Relaxed structures from a DFT study of NH2 adsorbed on Ir(111) precovered with 9.7 O per nm²

They can include metastable forms and reference structures, such as a clean host or a free molecule. Learned potentials proposed many of the starting structures, and made any amorphous part.

A slab (H2Ir96NO10), relaxed in rev-vdW-DF2 with the first 64 atoms held:
109
Lattice="10.9144 0 0 -5.4572 9.4522 0 0 0 27.5" pbc="T T F"
Ir 1.364 0.788 6
Ir 4.093 0.788 6
Ir 6.822 0.788 6
Ir 9.55 0.788 6
Ir 0 3.151 6
Ir 2.729 3.151 6
Ir 5.457 3.151 6
Ir 8.186 3.151 6
Ir -1.364 5.514 6
Ir 1.364 5.514 6
Ir 4.093 5.514 6
Ir 6.822 5.514 6
Ir -2.729 7.877 6
Ir 0 7.877 6
Ir 2.729 7.877 6
Ir 5.457 7.877 6
Ir 0 0 8.228
Ir 2.729 0 8.228
Ir 5.457 0 8.228
Ir 8.186 0 8.228
Ir -1.364 2.363 8.228
Ir 1.364 2.363 8.228
Ir 4.093 2.363 8.228
Ir 6.822 2.363 8.228
Ir -2.729 4.726 8.228
Ir 0 4.726 8.228
Ir 2.729 4.726 8.228
Ir 5.457 4.726 8.228
Ir -4.093 7.089 8.228
Ir -1.364 7.089 8.228
Ir 1.364 7.089 8.228
Ir 4.093 7.089 8.228
Ir 0 1.575 10.456
Ir 2.729 1.575 10.456
Ir 5.457 1.575 10.456
Ir 8.186 1.575 10.456
Ir -1.364 3.938 10.456
Ir 1.364 3.938 10.456
Ir 4.093 3.938 10.456
Ir 6.822 3.938 10.456
Ir -2.729 6.301 10.456
Ir 0 6.301 10.456
Ir 2.729 6.301 10.456
Ir 5.457 6.301 10.456
Ir -4.093 8.665 10.456
Ir -1.364 8.665 10.456
Ir 1.364 8.665 10.456
Ir 4.093 8.665 10.456
Ir 1.364 0.788 12.684
Ir 4.093 0.788 12.684
Ir 6.822 0.788 12.684
Ir 9.55 0.788 12.684
Ir 0 3.151 12.684
Ir 2.729 3.151 12.684
Ir 5.457 3.151 12.684
Ir 8.186 3.151 12.684
Ir -1.364 5.514 12.684
Ir 1.364 5.514 12.684
Ir 4.093 5.514 12.684
Ir 6.822 5.514 12.684
Ir -2.729 7.877 12.684
Ir 0 7.877 12.684
Ir 2.729 7.877 12.684
Ir 5.457 7.877 12.684
Ir 5.439 0.01 14.924
Ir -1.373 2.378 14.898
Ir 1.351 2.369 14.916
Ir 4.107 2.366 14.911
Ir 6.837 2.35 14.886
Ir -2.734 4.738 14.919
Ir 2.741 4.713 14.894
Ir 5.477 4.735 14.893
Ir -1.341 7.082 14.883
Ir 1.376 7.08 14.929
Ir 4.078 7.106 14.905
Ir 6.83 7.066 14.904
Ir -5.428 9.436 14.873
Ir -2.717 9.447 14.932
Ir 2.734 9.447 14.925
Ir 0.026 4.719 14.959
Ir 0.002 1.534 17.047
Ir 2.698 1.568 17.129
Ir 4.083 3.926 17.083
Ir 2.763 6.336 17.147
Ir 1.41 8.622 17.15
Ir -4.056 8.705 17.146
Ir 5.391 1.57 17.179
Ir 8.194 1.588 17.208
Ir -1.324 3.917 17.163
Ir 6.798 3.989 17.184
Ir -2.789 6.29 17.18
Ir -0.03 6.286 17.202
Ir 5.502 6.262 17.152
Ir -1.392 8.731 17.182
Ir 4.073 8.654 17.156
Ir 1.353 3.755 17.268
O 6.784 0.749 18.42
O 8.196 3.186 18.441
O 1.413 5.443 18.392
O 4.088 5.493 18.43
O 0.007 7.915 18.425
O 5.474 7.882 18.407
O 9.659 0.801 18.461
O 5.384 3.145 18.464
O -1.392 5.482 18.451
O -2.745 7.92 18.479
N 2.104 2.591 18.856
H 1.399 2.141 19.447
H 2.817 3.05 19.433

A slab (H2Ir96NO10), relaxed in rev-vdW-DF2 with the first 64 atoms held:
109
Lattice="10.9144 0 0 -5.4572 9.4522 0 0 0 27.5" pbc="T T F"
Ir 1.364 0.788 6
Ir 4.093 0.788 6
Ir 6.822 0.788 6
Ir 9.55 0.788 6
Ir 0 3.151 6
Ir 2.729 3.151 6
Ir 5.457 3.151 6
Ir 8.186 3.151 6
Ir -1.364 5.514 6
Ir 1.364 5.514 6
Ir 4.093 5.514 6
Ir 6.822 5.514 6
Ir -2.729 7.877 6
Ir 0 7.877 6
Ir 2.729 7.877 6
Ir 5.457 7.877 6
Ir 0 0 8.228
Ir 2.729 0 8.228
Ir 5.457 0 8.228
Ir 8.186 0 8.228
Ir -1.364 2.363 8.228
Ir 1.364 2.363 8.228
Ir 4.093 2.363 8.228
Ir 6.822 2.363 8.228
Ir -2.729 4.726 8.228
Ir 0 4.726 8.228
Ir 2.729 4.726 8.228
Ir 5.457 4.726 8.228
Ir -4.093 7.089 8.228
Ir -1.364 7.089 8.228
Ir 1.364 7.089 8.228
Ir 4.093 7.089 8.228
Ir 0 1.575 10.456
Ir 2.729 1.575 10.456
Ir 5.457 1.575 10.456
Ir 8.186 1.575 10.456
Ir -1.364 3.938 10.456
Ir 1.364 3.938 10.456
Ir 4.093 3.938 10.456
Ir 6.822 3.938 10.456
Ir -2.729 6.301 10.456
Ir 0 6.301 10.456
Ir 2.729 6.301 10.456
Ir 5.457 6.301 10.456
Ir -4.093 8.665 10.456
Ir -1.364 8.665 10.456
Ir 1.364 8.665 10.456
Ir 4.093 8.665 10.456
Ir 1.364 0.788 12.684
Ir 4.093 0.788 12.684
Ir 6.822 0.788 12.684
Ir 9.55 0.788 12.684
Ir 0 3.151 12.684
Ir 2.729 3.151 12.684
Ir 5.457 3.151 12.684
Ir 8.186 3.151 12.684
Ir -1.364 5.514 12.684
Ir 1.364 5.514 12.684
Ir 4.093 5.514 12.684
Ir 6.822 5.514 12.684
Ir -2.729 7.877 12.684
Ir 0 7.877 12.684
Ir 2.729 7.877 12.684
Ir 5.457 7.877 12.684
Ir 2.722 0.011 14.928
Ir 5.437 0.004 14.925
Ir 8.204 0.002 14.909
Ir 6.823 2.341 14.905
Ir 1.367 2.362 14.933
Ir 4.106 2.363 14.917
Ir 9.531 2.381 14.904
Ir -2.737 4.74 14.91
Ir 0.01 4.702 14.92
Ir 2.738 4.71 14.9
Ir 5.471 4.736 14.897
Ir -1.335 7.1 14.898
Ir 1.371 7.077 14.915
Ir 4.075 7.107 14.912
Ir 6.829 7.072 14.896
Ir -5.432 9.44 14.874
Ir -0.012 1.561 17.05
Ir 4.081 3.917 17.101
Ir -2.782 6.286 17.148
Ir 0.018 6.348 17.142
Ir 5.497 6.286 17.143
Ir 1.36 8.598 17.102
Ir 8.205 1.546 17.229
Ir 2.586 1.617 17.243
Ir 5.5 1.582 17.215
Ir -1.328 3.938 17.152
Ir 6.811 4.027 17.168
Ir 2.727 6.361 17.151
Ir -1.349 8.592 17.151
Ir 4.078 8.643 17.168
Ir -4.082 8.701 17.153
Ir 1.337 3.838 17.256
O 4.038 0.769 18.368
O 8.195 3.2 18.434
O -1.34 5.535 18.419
O 1.365 5.515 18.424
O 4.063 5.511 18.409
O 5.465 7.871 18.439
O 6.828 0.632 18.462
O 9.658 0.804 18.467
O 5.436 3.2 18.461
O -2.731 7.867 18.46
N 1.955 2.716 18.901
H 1.22 2.301 19.482
H 2.693 3.129 19.483

A slab (H2Ir96NO10), relaxed in rev-vdW-DF2 with the first 64 atoms held:
109
Lattice="10.9144 0 0 -5.4572 9.4522 0 0 0 27.5" pbc="T T F"
Ir 1.364 0.788 6
Ir 4.093 0.788 6
Ir 6.822 0.788 6
Ir 9.55 0.788 6
Ir 0 3.151 6
Ir 2.729 3.151 6
Ir 5.457 3.151 6
Ir 8.186 3.151 6
Ir -1.364 5.514 6
Ir 1.364 5.514 6
Ir 4.093 5.514 6
Ir 6.822 5.514 6
Ir -2.729 7.877 6
Ir 0 7.877 6
Ir 2.729 7.877 6
Ir 5.457 7.877 6
Ir 0 0 8.228
Ir 2.729 0 8.228
Ir 5.457 0 8.228
Ir 8.186 0 8.228
Ir -1.364 2.363 8.228
Ir 1.364 2.363 8.228
Ir 4.093 2.363 8.228
Ir 6.822 2.363 8.228
Ir -2.729 4.726 8.228
Ir 0 4.726 8.228
Ir 2.729 4.726 8.228
Ir 5.457 4.726 8.228
Ir -4.093 7.089 8.228
Ir -1.364 7.089 8.228
Ir 1.364 7.089 8.228
Ir 4.093 7.089 8.228
Ir 0 1.575 10.456
Ir 2.729 1.575 10.456
Ir 5.457 1.575 10.456
Ir 8.186 1.575 10.456
Ir -1.364 3.938 10.456
Ir 1.364 3.938 10.456
Ir 4.093 3.938 10.456
Ir 6.822 3.938 10.456
Ir -2.729 6.301 10.456
Ir 0 6.301 10.456
Ir 2.729 6.301 10.456
Ir 5.457 6.301 10.456
Ir -4.093 8.665 10.456
Ir -1.364 8.665 10.456
Ir 1.364 8.665 10.456
Ir 4.093 8.665 10.456
Ir 1.364 0.788 12.684
Ir 4.093 0.788 12.684
Ir 6.822 0.788 12.684
Ir 9.55 0.788 12.684
Ir 0 3.151 12.684
Ir 2.729 3.151 12.684
Ir 5.457 3.151 12.684
Ir 8.186 3.151 12.684
Ir -1.364 5.514 12.684
Ir 1.364 5.514 12.684
Ir 4.093 5.514 12.684
Ir 6.822 5.514 12.684
Ir -2.729 7.877 12.684
Ir 0 7.877 12.684
Ir 2.729 7.877 12.684
Ir 5.457 7.877 12.684
Ir 5.477 0.011 14.915
Ir 10.897 -0.001 14.886
Ir 4.11 2.349 14.888
Ir 1.369 2.353 14.931
Ir 9.532 2.37 14.91
Ir 0.028 4.726 14.897
Ir 2.752 4.731 14.906
Ir 5.443 4.727 14.918
Ir 8.161 4.707 14.87
Ir -4.069 7.078 14.882
Ir -1.362 7.084 14.936
Ir 1.345 7.098 14.917
Ir 4.099 7.067 14.891
Ir -2.734 9.45 14.919
Ir 2.727 9.436 14.911
Ir 6.83 2.346 14.976
Ir -1.359 3.95 17.046
Ir -0.011 1.597 17.115
Ir 1.349 3.877 17.13
Ir -4.096 8.684 17.09
Ir 4.127 8.686 17.083
Ir 2.639 1.527 17.176
Ir 5.434 1.589 17.247
Ir 6.865 3.935 17.172
Ir 4.091 3.99 17.174
Ir -2.732 6.33 17.161
Ir -0.006 6.26 17.186
Ir 2.825 6.274 17.169
Ir 5.441 6.31 17.172
Ir -1.488 8.658 17.159
Ir 1.398 8.666 17.215
Ir 8.339 1.694 17.278
O 6.926 0.841 18.434
O 2.681 3.11 18.443
O 1.412 5.461 18.407
O 6.834 5.535 18.447
O -0.082 7.892 18.395
O 2.822 7.877 18.445
O 3.986 0.748 18.472
O 5.465 3.211 18.465
O -1.383 5.404 18.456
O 5.522 7.98 18.452
N 9.743 1.613 18.854
H 9.69 0.768 19.433
H -1.121 2.45 19.443

A slab (H2Ir96NO10), relaxed in rev-vdW-DF2 with the first 64 atoms held:
109
Lattice="10.9144 0 0 -5.4572 9.4522 0 0 0 27.5" pbc="T T F"
Ir 1.364 0.788 6
Ir 4.093 0.788 6
Ir 6.822 0.788 6
Ir 9.55 0.788 6
Ir 0 3.151 6
Ir 2.729 3.151 6
Ir 5.457 3.151 6
Ir 8.186 3.151 6
Ir -1.364 5.514 6
Ir 1.364 5.514 6
Ir 4.093 5.514 6
Ir 6.822 5.514 6
Ir -2.729 7.877 6
Ir 0 7.877 6
Ir 2.729 7.877 6
Ir 5.457 7.877 6
Ir 0 0 8.228
Ir 2.729 0 8.228
Ir 5.457 0 8.228
Ir 8.186 0 8.228
Ir -1.364 2.363 8.228
Ir 1.364 2.363 8.228
Ir 4.093 2.363 8.228
Ir 6.822 2.363 8.228
Ir -2.729 4.726 8.228
Ir 0 4.726 8.228
Ir 2.729 4.726 8.228
Ir 5.457 4.726 8.228
Ir -4.093 7.089 8.228
Ir -1.364 7.089 8.228
Ir 1.364 7.089 8.228
Ir 4.093 7.089 8.228
Ir 0 1.575 10.456
Ir 2.729 1.575 10.456
Ir 5.457 1.575 10.456
Ir 8.186 1.575 10.456
Ir -1.364 3.938 10.456
Ir 1.364 3.938 10.456
Ir 4.093 3.938 10.456
Ir 6.822 3.938 10.456
Ir -2.729 6.301 10.456
Ir 0 6.301 10.456
Ir 2.729 6.301 10.456
Ir 5.457 6.301 10.456
Ir -4.093 8.665 10.456
Ir -1.364 8.665 10.456
Ir 1.364 8.665 10.456
Ir 4.093 8.665 10.456
Ir 1.364 0.788 12.684
Ir 4.093 0.788 12.684
Ir 6.822 0.788 12.684
Ir 9.55 0.788 12.684
Ir 0 3.151 12.684
Ir 2.729 3.151 12.684
Ir 5.457 3.151 12.684
Ir 8.186 3.151 12.684
Ir -1.364 5.514 12.684
Ir 1.364 5.514 12.684
Ir 4.093 5.514 12.684
Ir 6.822 5.514 12.684
Ir -2.729 7.877 12.684
Ir 0 7.877 12.684
Ir 2.729 7.877 12.684
Ir 5.457 7.877 12.684
Ir 8.206 0.014 14.917
Ir -1.36 2.365 14.914
Ir 1.379 2.389 14.917
Ir 4.086 2.361 14.926
Ir 6.808 2.355 14.884
Ir -0.009 4.713 14.888
Ir 2.723 4.727 14.945
Ir 5.474 4.739 14.907
Ir 8.171 4.739 14.907
Ir -1.361 7.112 14.88
Ir 1.363 7.077 14.907
Ir 4.093 7.087 14.856
Ir -2.749 9.447 14.881
Ir 5.451 9.433 14.915
Ir 0.005 9.45 14.938
Ir -4.091 7.086 14.952
Ir -0.011 1.606 17.087
Ir -1.297 3.91 17.133
Ir 4.055 3.922 17.139
Ir 0.022 6.287 17.081
Ir 1.325 8.559 17.14
Ir 2.705 1.623 17.159
Ir 5.462 1.592 17.183
Ir 8.293 1.583 17.165
Ir 1.38 3.921 17.187
Ir 6.863 3.997 17.179
Ir -2.73 6.254 17.175
Ir 2.68 6.279 17.157
Ir 5.486 6.27 17.201
Ir -1.325 8.629 17.165
Ir -4.098 8.691 17.244
Ir 4.078 8.69 17.205
O 6.886 0.737 18.352
O 4.066 0.781 18.439
O 5.458 3.197 18.432
O -1.248 5.495 18.44
O 4.039 5.478 18.432
O -2.673 7.834 18.449
O 1.296 0.906 18.462
O 8.264 3.155 18.466
O 2.675 7.845 18.468
O 5.427 7.856 18.474
N 1.323 3.999 19.123
H 0.524 4.382 19.632
H 2.138 3.8 19.704

A slab (Ir96O10), relaxed in rev-vdW-DF2 with the first 64 atoms held:
106
Lattice="10.9144 0 0 -5.4572 9.4522 0 0 0 27.5" pbc="T T F"
Ir 1.364 0.788 6
Ir 4.093 0.788 6
Ir 6.822 0.788 6
Ir 9.55 0.788 6
Ir 0 3.151 6
Ir 2.729 3.151 6
Ir 5.457 3.151 6
Ir 8.186 3.151 6
Ir -1.364 5.514 6
Ir 1.364 5.514 6
Ir 4.093 5.514 6
Ir 6.822 5.514 6
Ir -2.729 7.877 6
Ir 0 7.877 6
Ir 2.729 7.877 6
Ir 5.457 7.877 6
Ir 0 0 8.228
Ir 2.729 0 8.228
Ir 5.457 0 8.228
Ir 8.186 0 8.228
Ir -1.364 2.363 8.228
Ir 1.364 2.363 8.228
Ir 4.093 2.363 8.228
Ir 6.822 2.363 8.228
Ir -2.729 4.726 8.228
Ir 0 4.726 8.228
Ir 2.729 4.726 8.228
Ir 5.457 4.726 8.228
Ir -4.093 7.089 8.228
Ir -1.364 7.089 8.228
Ir 1.364 7.089 8.228
Ir 4.093 7.089 8.228
Ir 0 1.575 10.456
Ir 2.729 1.575 10.456
Ir 5.457 1.575 10.456
Ir 8.186 1.575 10.456
Ir -1.364 3.938 10.456
Ir 1.364 3.938 10.456
Ir 4.093 3.938 10.456
Ir 6.822 3.938 10.456
Ir -2.729 6.301 10.456
Ir 0 6.301 10.456
Ir 2.729 6.301 10.456
Ir 5.457 6.301 10.456
Ir -4.093 8.665 10.456
Ir -1.364 8.665 10.456
Ir 1.364 8.665 10.456
Ir 4.093 8.665 10.456
Ir 1.364 0.788 12.684
Ir 4.093 0.788 12.684
Ir 6.822 0.788 12.684
Ir 9.55 0.788 12.684
Ir 0 3.151 12.684
Ir 2.729 3.151 12.684
Ir 5.457 3.151 12.684
Ir 8.186 3.151 12.684
Ir -1.364 5.514 12.684
Ir 1.364 5.514 12.684
Ir 4.093 5.514 12.684
Ir 6.822 5.514 12.684
Ir -2.729 7.877 12.684
Ir 0 7.877 12.684
Ir 2.729 7.877 12.684
Ir 5.457 7.877 12.684
Ir 5.44 0.009 14.926
Ir 1.351 2.37 14.897
Ir 4.114 2.371 14.908
Ir 6.833 2.352 14.882
Ir 9.542 2.37 14.91
Ir -0.011 4.729 14.91
Ir 2.747 4.711 14.886
Ir 5.472 4.737 14.911
Ir 8.169 4.735 14.919
Ir -1.349 7.084 14.882
Ir 1.372 7.082 14.927
Ir 4.071 7.101 14.909
Ir 6.819 7.07 14.911
Ir -5.436 9.443 14.886
Ir -2.725 9.429 14.908
Ir 2.737 9.448 14.927
Ir 0.087 1.612 17.122
Ir 2.691 1.596 17.059
Ir 1.374 3.842 17.123
Ir 1.423 8.627 17.149
Ir 5.383 1.57 17.177
Ir 8.201 1.601 17.202
Ir -1.324 3.915 17.16
Ir 4.054 3.881 17.159
Ir 6.793 3.992 17.181
Ir -2.792 6.296 17.182
Ir -0.017 6.276 17.202
Ir 2.737 6.314 17.155
Ir 5.501 6.274 17.156
Ir -4.064 8.723 17.157
Ir -1.398 8.73 17.178
Ir 4.084 8.65 17.155
O 6.792 0.751 18.411
O 9.688 0.821 18.423
O 8.196 3.188 18.44
O 1.404 5.376 18.422
O -1.392 5.485 18.44
O 4.085 5.494 18.422
O 0.014 7.919 18.413
O 5.468 7.891 18.42
O 5.406 3.139 18.475
O -2.746 7.924 18.474
